{"compound": "glassy InGaZnO4", "system": "O atom (bonded to 2 Ga and 1 Zn; 2.82 Å from the defect) at an O vacancy holding one H (charge +1; as H on metal; the missing O was bonded to 2 Ga and 1 Zn; nearest metals Ga at 1.9 Å, Zn at 2.4 Å, Ga at 2.9 Å, Ga at 3.0 Å and In at 3.5 Å)", "method": "r²SCAN", "remark": "not checked against measurements; a learned potential made the glass; without the cell's charged background, about 0.2 eV higher per unit of positive charge; with the core hole its sign may differ", "initial-state O 1s core-level binding energy shift relative to the O average in the defect-free film [eV]": 0.20, "initial-state oxygen 1s core-electron binding energy minus that of the same atom without the defect [eV]": 0.45}